First-principles data

Calculations on O interstitial near the o-Hf0.5Zr0.5O2(100)/a-SiO2 interface (0.4 Å into the orthorhombic Hf0.5Zr0.5O2 from interface 1, bonded to 1 Hf + 2 O at charge +2, bonded to 1 Hf + 1 Si + 1 Zr at charge -2) with HISS (remark: one site in one model; the defect moves or rebonds away from this site; its depth differs with its charge; the same calculation in HSE06 missed its lab check) yield an E_t − E_V (+1/0, o-Hf0.5Zr0.5O2) of 1.98 eV.
With DD-r²SCAN, we obtain for a complex of O-site F and Si-site B (F_O–B_Si) in hafnon (hafnium silicate) (lowest-energy configuration for each charge state) (remark: the supercell may bias an open shell's anisotropy; not checked against measurements) a gradient of formation energy against tensile biaxial strain, (001) plane, charge +1, p-type limit (E_F at VBM) of 21 meV/%, a dE_f/dε for uniaxial stress ∥ [100] (ε > 0 in tension, q = +1, E_F = E_VBM, min. over orientations) of -43 meV/% and a max. dE_f/dε over orientations (uniaxial stress ∥ [100], tensile ε > 0, q = +1, E_F = E_VBM) of 62 meV/%.
With hybrid DFT (HSE06), we obtain for Zr-site Sr (Sr_Zr) in zircon (ZrSiO4) (remark: the host's gap may be too narrow) a (0/2-) level relative to the valence band maximum of 0.87 eV and a (0/2-) level's depth below the conduction band minimum of 5.58 eV.
With RPBE at r²SCAN's lattice, we obtain for a complex of Zr-site Si and Zr-site Si (Si_Zr–Si_Zr) in m-zirconia (charge +1, C1 symmetry, local vibrational mode: the 2nd highest of 3) (remark: its lab check passed, but had no case like this) a harmonic frequency calculated in the 72-atom host supercell with one k-point of 863 cm^-1.
Calculations on perovskite BaTiO3 with 4 Ba replaced by Pb in a supercell of 8 formula units (one quasi-random atomic arrangement, lattice vectors frozen at their stress-free values, symmetry P42mc, pseudo-cubic axes a, b, c from shortest to longest, one domain at 0 K) with r²SCAN+rVV10 with PBEsol's Born charges and ε∞ (remark: this method missed its lab check; the cell is polar, so this may be a frozen ferroelectric's response) yield a large-signal ε_r (E ∥ b, ±1 MV/cm) of 145, a field-induced polarization along b at 1 MV/cm of 12.75 μC/cm2 and an energy storage density at 1 MV/cm along b of 5.93 J/cm³.
With DFT (r2SCAN), we obtain for an O atom (bonded to 4 Zn; 3.06 Å from the defect) at an O vacancy holding one H (charge +1; as H on metal; the missing O was bonded to 1 In and 3 Zn; nearest metals In at 1.8 Å, Zn at 2.1 Å, Zn at 2.2 Å, Zn at 2.2 Å and In at 3.3 Å) in amorphous oxide of In and Zn in the atomic ratio 1:3 (remark: such values missed their lab check; a learned potential made the glass) a ¹⁷O quadrupole coupling constant (C_Q) of -2.12 MHz and a quadrupole asymmetry parameter η of 0.69.
Calculations on O2 on the (101) face of Al/Cu-terminated θ-CuAl2 with rev-vdW-DF2 (remark: this method missed its lab check; some starts fell apart, so it may be short-lived) yield an adsorption energy E_ads (negative = bound) of -3.06 eV and a ΔE_f [H2O(g)/H2(g) reference] of 1.79 eV.
With r²SCAN on HSE06 geometries, we obtain for Zr on Y's site next to interstitial O in cubic Y2O3 (Ia-3) (charge 0, spin 1/2, on the Y site with 6 O at a mean 2.28 Å, about C1 symmetry, nucleus: Y with 6 O at 2.25 to 2.30 Å, 4.15 Å from the atom with the most spin) (remark: this charge is never the stable one) a net spin within the atom's Voronoi cell of 0.004 electrons.
Calculations on O-site As (As_O) in c-indium oxide (total magnetic moment 1 μB for q = +2 and 0 μB for q = +1) with HISS (remark: it has rearranged away from the named sites; one charge is never the lowest (negative U); the host also self-traps holes; such values missed their lab check) yield a PL band width W(0 K) for hole capture by the +1 state of 0.42 eV.
Calculations on an In atom (neighbours O at 2.10, 2.18, 2.23, 2.27 and 2.37 Å; H at 1.74 Å; nearest metal Zn at 3.14 Å; 1.74 Å from the defect) at interstitial H (charge -1; as H on metal; nearest metals In at 1.7 Å, In at 1.8 Å, In at 2.7 Å, Zn at 3.4 Å and Zn at 3.6 Å) in amorphous oxide of In and Zn in the atomic ratio 5:1 with DFT (r2SCAN) (remark: not checked against measurements; a learned potential made the glass; usually not the lowest form at this charge; without the cell's charged background, about 0.2 eV higher per unit of positive charge; with the core hole its sign may differ) yield an initial-state In 1s core-level shift (CLS) from the mean In binding energy in the defect-free film of 0.24 eV and an initial-state ΔBE(In 1s) vs. the same atom without the defect of -0.01 eV.
Calculations on a Zn atom (bonded to 4 O and 1 H; to 4 O without the defect; 1.96 Å from the defect) at an O vacancy holding one H (charge -1; as H on metal; the missing O was bonded to 2 In, 1 Ga and 1 Zn; nearest metals In at 1.8 Å, In at 2.2 Å, Ga at 2.4 Å, Zn at 2.8 Å and Zn at 3.4 Å) in amorphous In-Ga-Zn oxide (In:Ga:Zn = 2:1:3) with DFT (r2SCAN) (remark: not checked against measurements; a learned potential made the glass; it may ionize in a larger cell; metals trap two of the electrons, and in HSE06 such forms are almost never as stable as charge +1; includes a lasting rearrangement of the glass; without the cell's charged background, about 0.2 eV higher per unit of positive charge; with the core hole its sign may differ) yield an initial-state Zn 1s core-level shift (CLS) from the mean Zn binding energy in the defect-free film of 0.12 eV and an initial-state ΔBE(Zn 1s) vs. the same atom without the defect of -0.10 eV.
With optB88-vdW//rev-vdW-DF2, we obtain for the dissociation of adsorbed CH3CH(CH3)OH into CH3C(CH3)OH* and H* on Ir(111) bearing 1.9 hexafluoroacetylacetonate per nm² (1.61 nm² cell, hfac: hexafluoroacetylacetonate) (remark: the same calculation in rev-vdW-DF2 missed its lab check on clean surfaces' barriers; the barrier may be too low, as DFT didn't follow the whole path) a reaction barrier measured from the adsorbed reactant of 0.58 eV.
With PBEsol ΔSCF on HSE06 geometries, we obtain for a C atom (bonded to 2 H at 1.08 to 1.10 Å and 2 Si at 1.95 to 1.98 Å; bonded to the added H; 0.7 Å into the amorphous SiO2 from the interface at the Si face (0001) of 4H-SiC) at interstitial H (charge +1; 1.1 Å into the amorphous SiO2 from the interface at the Si face (0001) of 4H-SiC) in a stack of 4H-SiC with SiO2 films on its polar faces (remark: atoms' shifts narrowly missed their lab check; one small model of the interface; includes this model's interface dipole) a C 1s core-level shift relative to the mean binding energy inside defect-free 4H-SiC of 0.78 eV, an initial-state contribution to the C 1s core-level shift relative to the mean line position inside defect-free 4H-SiC of 0.48 eV and a core-hole screening component of the carbon 1s XPS shift from the mean peak position inside the 4H-SiC without the defect of 0.30 eV.
With RPBE//rev-vdW-DF2, we obtain for the reaction N2H4* → 2 NH2* on Rh(111) precovered with 1.9 (MeCp) per nm² (supercell area of 1.57 nm²) (remark: the clean surface's cell may differ in width) a ΔΔE_TS (covered − clean, each vs. gas phase) of 0.56 eV.
Calculations on the reaction TaI5* → TaI4* + I* on Si-terminated TaSi2(10-12) precovered with 6.5 I per nm² (1.53 nm² cell) with r²SCAN+rVV10//rev-vdW-DF2 (remark: the same calculation in rev-vdW-DF2 missed its lab check on clean surfaces' barriers; the surface itself rearranges; an adsorbed state may be short-lived; it may split as it lands; the search may have missed a lower arrangement of the layer; the barrier may be too low, as DFT didn't follow the whole path) yield a reaction barrier measured from the adsorbed reactant of 1.37 eV.
Calculations on Si on Hf's site next to Ti on Hf's site in HfO2 (Pca21) (charge -3, spin 3/2, about C1 symmetry, nucleus: O with 3 Hf at 2.07 to 2.18 Å, 4.56 Å from the atom with the most spin) with hybrid DFT (HSE06) (remark: a state with opposed spins is lower; the ground state is unsure; the electron may be partly the host's own) yield a ¹⁷O isotropic hyperfine coupling constant of -7.83 MHz, an anisotropic ¹⁷O hyperfine coupling constant b (A∥ = a + 2b) of -1.07 MHz, a ¹⁷O quadrupole coupling constant of 1.70 MHz, a η of 0.84, a net spin within the atom's Voronoi cell of 0.033 electrons and a s-orbital spin population in the atom's PAW sphere of 0.003 electrons.